Calculations on an O atom (bonded to 1 In, 1 Ga and 1 Zn; 3.51 Å from the defect) at an O vacancy (charge 0; the missing O was bonded to 1 In, 1 Ga and 1 Zn; nearest metals In at 1.6 Å, Ga at 1.6 Å, Zn at 2.7 Å, Zn at 3.1 Å and Ga at 3.4 Å) in amorphous-phase InGaZnO4 with r2SCAN (remark: such values missed their lab check; a learned potential made the glass) yield a C_Q (e²qQ/h) of ¹⁷O of 5.44 MHz and a ηQ of 0.43.
Calculations on an O atom (bonded to 4 Zn at 1.92 to 2.02 Å) in amorphous indium-zinc oxide (1:3 In:Zn) (quenched structure 1, no defects) with LAK on r2SCAN geometries (remark: such values missed their lab check; a learned potential made the glass) yield a C_Q (e²qQ/h) of ¹⁷O of 1.89 MHz.